First-principles data

In2GaBSb3P in Pmm2, No. 25 by PBEsol → density of electronic states g(E) within roughly 0.4 eV on either side of the Fermi level 0.082 states/eV per atom, Hill-averaged shear modulus G_H 31.68 GPa, modulus of elasticity (Hill average) 80.77 GPa, Γ-point frequency of the computational cell's topmost phonon branch 524.2 1/cm, ΔH_mix relative to In2GaBSb4 (Pmm2) and In2GaBP4 (Pmm2) 11.10 meV/atom, Hill-averaged Poisson ratio 0.275
Hf3FeCo2Pt6 in C2/m by WC → density of electronic states g(E) within roughly 0.4 eV on either side of the Fermi level 0.611 states/eV per atom, electron spin polarization in an energy window around E_F -70.51 %, largest local spin magnetic moment μ_spin 2.267 μ_B
MoRu2IrAl2 in I4mm, No. 107 by optPBE-vdW → density of electronic states g(E) within roughly 0.4 eV on either side of the Fermi level 0.513 states/eV per atom
Mg2Sn3PbAs4 in Pm, No. 6 by optB88-vdW → density of electronic states g(E) within roughly 0.4 eV on either side of the Fermi level 0.260 states/eV per atom